First-principles data

r2SCAN shifted to the HSE06 gap run on O5 Pd2 Rb6 (Cm) finished: static index of refraction (electronic only) = 2.46, high-frequency dielectric constant = 6.05, long-wavelength birefringence = 1.500, birefringence Δn at 589 nm = 1.225, photon energy at which the direct absorption coefficient reaches 1 μm⁻¹ = 1.66 eV, calculated absorption onset relative to the band gap = 0.00 eV
r2SCAN+rVV10 shifted to the HSE06 gap run on C3H11IN2 (P21/c) finished: static index of refraction (electronic only) = 1.69, high-frequency dielectric constant = 2.86, refractive index n (λ = 589 nm) = 1.72, long-wavelength birefringence = 0.026, birefringence Δn at 589 nm = 0.029, Abbe number Vd = 37
r2SCAN shifted to the HSE06 gap run on Ag2 Ge1 In2 O6 (C2/m) finished: static index of refraction (electronic only) = 1.98, high-frequency dielectric constant = 3.93, refractive index n (λ = 589 nm) = 2.04, long-wavelength birefringence = 0.046, birefringence Δn at 589 nm = 0.050, photon energy at which the direct absorption coefficient reaches 1 μm⁻¹ = 3.45 eV
r2SCAN+rVV10 shifted to the HSE06 gap run on C9H14ClN3O3 (P21) finished: static index of refraction (electronic only) = 1.70, high-frequency dielectric constant = 2.90, refractive index n (λ = 589 nm) = 1.73, long-wavelength birefringence = 0.248, birefringence Δn at 589 nm = 0.284, Abbe number Vd = 29
r2SCAN shifted to the HSE06 gap run on Ag1 Np3 O12 Tl2 (R-3m) finished: static index of refraction (electronic only) = 2.32, high-frequency dielectric constant = 5.37, refractive index n (λ = 589 nm) = 2.50, long-wavelength birefringence = 0.037, birefringence Δn at 589 nm = 0.138, photon energy at which the direct absorption coefficient reaches 1 μm⁻¹ = 2.88 eV
r2SCAN+rVV10 shifted to the HSE06 gap run on RbZnCl3 (Cmc21) finished: static index of refraction (electronic only) = 1.68, high-frequency dielectric constant = 2.81, refractive index n (λ = 589 nm) = 1.70, long-wavelength birefringence = 0.033, birefringence Δn at 589 nm = 0.036, Abbe number Vd = 46
r2SCAN+rVV10 shifted to the HSE06 gap run on Rb3LiSe2 (Ibam) finished: static index of refraction (electronic only) = 1.93, high-frequency dielectric constant = 3.71, refractive index n (λ = 589 nm) = 2.04, long-wavelength birefringence = 0.056, birefringence Δn at 589 nm = 0.085, Abbe number Vd = 9.1
r2SCAN shifted to the HSE06 gap run on Li2CuNbS4 (Pmn21) finished: static index of refraction (electronic only) = 2.57, high-frequency dielectric constant = 6.61, refractive index n (λ = 589 nm) = 3.02, long-wavelength birefringence = 0.271, birefringence Δn at 589 nm = 0.538, photon energy at which the direct absorption coefficient reaches 1 μm⁻¹ = 2.46 eV
r2SCAN shifted to the HSE06 gap run on Li2MgW2O8 (P-1) finished: static index of refraction (electronic only) = 2.06, high-frequency dielectric constant = 4.24, refractive index n (λ = 589 nm) = 2.11, long-wavelength birefringence = 0.108, birefringence Δn at 589 nm = 0.121, Abbe number Vd = 31
r2SCAN+rVV10 shifted to the HSE06 gap run on Ce1 Cs1 Mn1 Te3 (Cmcm) finished: static index of refraction (electronic only) = 2.29, high-frequency dielectric constant = 5.26, refractive index n (λ = 589 nm) = 2.43, long-wavelength birefringence = 0.156, birefringence Δn at 589 nm = 0.212, photon energy at which the direct absorption coefficient reaches 1 μm⁻¹ = 2.47 eV
r2SCAN+rVV10 shifted to the HSE06 gap run on As1 Bi1 Se3 (R3m) finished: static index of refraction (electronic only) = 4.73, high-frequency dielectric constant = 22.3, refractive index n (λ = 589 nm) = 6.32, long-wavelength birefringence = 0.334, birefringence Δn at 589 nm = 0.993, photon energy at which the direct absorption coefficient reaches 1 μm⁻¹ = 0.94 eV
r2SCAN shifted to the HSE06 gap run on Hf1 K1 Na1 O3 (C2/c) finished: static index of refraction (electronic only) = 1.72, high-frequency dielectric constant = 2.96, refractive index n (λ = 589 nm) = 1.75, long-wavelength birefringence = 0.074, birefringence Δn at 589 nm = 0.078, Abbe number Vd = 45